First-principles data

According to r2SCAN+rVV10, the etch reaction ScF3(s) + N2H4(g) → ScF3(N2H4)(g) of bulk crystalline ScF3 (Pm-3m) has an energy of the overall reaction per atom removed of 2.21 eV. According to ωB97M-V//r2SCAN+rVV10, the reaction Cu* + Br* + HCl(g) → Cu vacancy + CuCl(g) + HBr(g) at a top Cu atom (originally bonded to 3 Br) on (110) surface of CuBr (1.78 nm² cell) (remark: r2SCAN+rVV10 missed its lab check on which materials etch; the whole slab distorted, so it may not be the real surface) has an energy of the overall reaction per atom removed of 3.11 eV. At the rev-vdW-DF2//r2SCAN+rVV10 level, the etch reaction PdCl2(s) + 2 H2O(g) → Pd(OH)2(g) + 2 HCl(g) of bulk PdCl2 (Pnnm) (remark: only r2SCAN+rVV10 has a lab check's verdict) shows an energy of the overall reaction per atom removed of 4.34 eV. According to rev-vdW-DF2//r2SCAN+rVV10, the reaction Ga* + 3 F* + HI(g) → GaF2I(g) + HF(g) at the added Ga atom (originally bonded to 6 F) on GaF3(01-12) with one added GaF3 unit (2.01 nm² cell) (remark: r2SCAN+rVV10 missed its lab check on which materials etch) has an energy of the overall reaction per atom removed of 1.52 eV. At the ωB97M-V//r2SCAN+rVV10 level, the reaction Hf* + 4 F* + Hacac(g) → Hf vacancy + HfF3(acac)(g) + HF(g) at a top Hf atom (originally bonded to 6 F; already out on the surface, 6.3 Å from its lattice site) on fluorinated monoclinic HfO2(-111) surface at a F coverage of 18.3 nm⁻² (in a rebuilt form of the surface, 1.31 nm² cell) (remark: r2SCAN+rVV10 missed its lab check on which materials etch; the surface has many rebuilt forms, and lower ones may exist; the surface is metastable, as it has a lower form) shows an energy of the overall reaction per atom removed of 2.21 eV. At the r2SCAN+rVV10 level, the etch reaction AlF3(s) + 3 CH3COOH(g) → Al(CH3COO)3(g) + 3 HF(g) of bulk crystalline AlF3 (R-3c) shows an energy of the overall reaction per atom removed of 2.99 eV. At the rev-vdW-DF2//r2SCAN+rVV10 level, the reaction Cu* + Cl* + iPrOH(g) → Cu vacancy + Cu(OiPr)(g) + HCl(g) at a top Cu atom (originally bonded to 3 Cl) on (110) surface of CuCl (1.60 nm² cell) (remark: r2SCAN+rVV10 missed its lab check on which materials etch; the whole slab distorted, so it may not be the real surface) shows an energy of the overall reaction per atom removed of 3.71 eV. At the ωB97M-V//r2SCAN+rVV10 level, the reaction Zr* + 4 F* + 4 Htfac(g) → Zr vacancy + Zr(tfac)4(g) + 4 HF(g) (tfac = trifluoroacetylacetonate) at a top Zr atom (originally bonded to 6 F) on (100) face of β-ZrF4 (1.54 nm² cell) (remark: r2SCAN+rVV10 missed its lab check on which materials etch) shows an energy of the overall reaction per atom removed of 2.87 eV. At the rev-vdW-DF2//r2SCAN+rVV10 level, the etch reaction CuCl2(s) + 2 CH3COOH(g) → Cu(CH3COO)2(g) + 2 HCl(g) of bulk crystalline CuCl2 (C2/m) (remark: only r2SCAN+rVV10 has a lab check's verdict) shows an energy of the overall reaction per atom removed of 1.84 eV. At the rev-vdW-DF2//r2SCAN+rVV10 level, the etch reaction LiF(s) + 2 PEt3(g) → LiF(PEt3)2(g) of bulk LiF (Fm-3m) (remark: only r2SCAN+rVV10 has a lab check's verdict) shows an energy of the overall reaction per atom removed of 1.39 eV. According to RPBE//r2SCAN+rVV10, the etch reaction SnF4(s) + 4 CH3SH(g) → Sn(SCH3)4(g) + 4 HF(g) of bulk crystalline SnF4 (I4/mmm) (remark: only r2SCAN+rVV10 has a lab check's verdict) has an energy of the overall reaction per atom removed of -0.01 eV. According to r2SCAN+rVV10, the reaction Sn* + 4 F* + 3 HI(g) → Sn vacancy + SnFI3(g) + 3 HF(g) at a top Sn atom (originally bonded to 5 O and 1 F) on fluorinated rutile SnO2(110) (9.3 F/nm²) (1.29 nm² cell) (remark: this method missed its lab check on which materials etch; sensitive to the slab's thickness) has an energy of the overall reaction per atom removed of 3.99 eV.